First-principles data

## NiBi2O6 (0 0 1) surface [No. 136], 19.5 Å thick
PBEsol results
mean distance to the nearest neighbour: 1.972 Å
distance between the film's outermost nuclei: 17.79 Å
shortest distance between two atoms: 1.815 Å

## SrScHfPt2, thin (100)-oriented layer, ca. 9 Å thick, outermost platinum exchanged for iridium
PBEsol results
mean distance to the nearest neighbour: 2.694 Å
height between the outermost atoms: 6.832 Å
distance from a replaced site to the nearest atom of the rest of the film: 2.464 Å

## LiYCu2P2 (10-10) surface [No. 164], 3.4 Å thick
r2SCAN results
mean distance to the nearest neighbour: 2.345 Å
distance between the film's outermost nuclei: 2.222 Å
shortest distance between two atoms: 2.233 Å

## BeZn4Se3Te2 (1 0 0) surface [No. 44], 4.0 Å thick
HSE06 results
mean distance to the nearest neighbour: 2.373 Å
distance between the film's outermost nuclei: 2.902 Å
shortest distance between two atoms: 2.118 Å

## Hf3TiS3Se5 [No. 6], atomically thin sheet, 2-layer stack
r2SCAN+D3(BJ) results
mean distance to the nearest neighbour: 2.551 Å
height between the outermost atoms: 9.373 Å
mean spacing of the layers: 6.085 Å

## IrIn3 (0 1 0) surface [No. 62], 8.3 Å thick
PBEsol results
mean distance to the nearest neighbour: 2.713 Å
distance between the film's outermost nuclei: 7.065 Å
shortest distance between two atoms: 2.678 Å

## Hf3TiSe8 [P2/m], sheet, 1 layer
HSE06+D3 results
mean distance to the nearest neighbour: 2.615 Å
height between the outermost atoms: 3.168 Å
lattice constant a: 3.696 Å
lattice constant b: 12.79 Å

## SrMoW5S8 [P1]
r2SCAN results
remark: doubtful: the cells may differ in a second way, such as a distortion that only some of them made, so their differences needn't come from the stated change
mean distance to the nearest neighbour: 2.451 Å
lattice constant a: 6.563 Å
lattice constant b: 6.635 Å
lattice constant c: 6.679 Å
mean distance from Mo to its 9 nearest neighbours: 2.590 Å
mean distance from W to its 9 nearest neighbours: 2.576 Å

## MgZr2As2 (1 0 1) surface [No. 127], 12.8 Å thick
r2SCAN results
mean distance to the nearest neighbour: 2.717 Å
distance between the film's outermost nuclei: 12.47 Å
shortest distance between two atoms: 2.600 Å

## Ta2Mo3 (1 1 0) surface [No. 123], 9.0 Å thick
r2SCAN results
mean distance to the nearest neighbour: 2.702 Å
distance between the film's outermost nuclei: 6.796 Å
shortest distance between two atoms: 2.616 Å

## BiAsSe [Pnma], (110) surface, 5.2 Å film
r2SCAN results
mean distance to the nearest neighbour: 2.548 Å
distance between the film's outermost nuclei: 3.629 Å
shortest distance between two atoms: 2.370 Å

## FeCo3 (10-10) surface [No. 164], 10.6 Å thick
PBEsol results
remark: doubtful
mean distance to the nearest neighbour: 2.396 Å
distance between the film's outermost nuclei: 9.268 Å
shortest distance between two atoms: 2.339 Å

## HfNb2Ge [Cmcm], (001) surface, 4.1 Å film
r2SCAN results
mean distance to the nearest neighbour: 2.681 Å
distance between the film's outermost nuclei: 2.363 Å
shortest distance between two atoms: 2.622 Å

## Sr4O3 [P-43m]
r2SCAN results
remark: doubtful: two programs disagree under PBEsol
mean distance to the nearest neighbour: 2.431 Å

## InRhO3 perovskite (1 0 0) surface, 5.4 Å thick
HSE06 results
mean distance to the nearest neighbour: 1.992 Å
distance between the film's outermost nuclei: 4.542 Å
shortest distance between two atoms: 1.918 Å

## Y2InN (0 0 1) surface [No. 63], 7.2 Å thick
r2SCAN results
mean distance to the nearest neighbour: 2.543 Å
distance between the film's outermost nuclei: 5.160 Å
shortest distance between two atoms: 2.359 Å